[HSE12s] Fe₂CoPt₃ [P2/m, no. 10]: volume = 14.7 Å³/atom
[LDA] BaIr₂BP [I4mm, no. 107]: volume = 17.9 Å³/atom